{"compound": "hydroxylated monoclinic ZrO2(-111) with 4.5 bridging OH nm⁻²", "system": "bis(2,4-dimethylpentadienyl)ruthenium adsorbed, A = 1.33 nm² per cell", "method": "transition-state theory on r2SCAN+rVV10", "remark": "not checked against measurements", "Arrhenius activation energy of molecular desorption (250 °C) [eV]": 1.00, "log10 of the prefactor of molecular desorption in s⁻¹ (250 °C)": 17.6, "log10 of the rate constant of molecular desorption in s⁻¹ (150 °C)": 5.7, "log10 of the rate constant of molecular desorption in s⁻¹ (250 °C)": 8.0, "log10 of the rate constant of molecular desorption in s⁻¹ (350 °C)": 9.5, "log10 of the rate constant of molecular desorption in s⁻¹ (450 °C)": 10.6}
{"compound": "amorphous SiO2 with 4.1×10¹⁴ OH/cm²", "system": "MoCl5 adsorbed on a full inhibitor layer of bis(dimethylamino)dimethylsilane (bound by SiMe2(NMe2)2 + H* → SiC4H12N* + C2H7N; 2.1 per nm²), A = 1.45 nm² per cell", "method": "transition-state theory on HSE06-D3(BJ)//r2SCAN+rVV10", "remark": "not checked against measurements; one patch of a glass that a learned potential made; the slab has a lower form; with estimated vibrations", "Arrhenius activation energy of molecular desorption (400 °C) [eV]": 0.91, "log10 of the rate constant of molecular desorption in s⁻¹ (250 °C)": 9.5, "log10 of the rate constant of molecular desorption in s⁻¹ (400 °C)": 11.5, "log10 of the rate constant of molecular desorption in s⁻¹ (550 °C)": 12.7}